Calculated properties

N12 gives a (11-20) film of LaIrZn (about 11 Å thick, with Ru for the outermost Ir) a theoretical energy gap of 0.0 eV.
HSE06 gives CuIn$_{3}$(010) (space group P2$_{1}$/m, no. 11) (3.9 Å slab) a theoretical energy gap of 0.0 eV.
DSH predicts that Al$_{2}$AsCuSe$_{2}$ (space group F222, no. 22) has a theoretical energy gap of 2.2 eV.
HSE06 gives IrSiZr (space group Pnma, no. 62) a theoretical energy gap of 0.0 eV. Measurements on IrSiZr (Pnma) find a band gap of 0 eV (C37 (Co2Si type), a metal, no gap).
MS-PBEl gives Al$_{4}$AsP$_{3}$(11-20) (space group P3m1, no. 156) (5.8 Å slab) a theoretical energy gap of 1.5 eV.
HSE06 gives AgCo$_{4}$Ru$_{3}$ (space group P1, no. 1) a theoretical energy gap of 0.0 eV.
PBEsol predicts that VPd2Cu (space group Cmmm) has a theoretical energy gap of 0.0 eV.
HSE06 gives the (110) surface of ZrAg2In (space group P4mm) (6.8 Å film) a theoretical energy gap of 0.0 eV.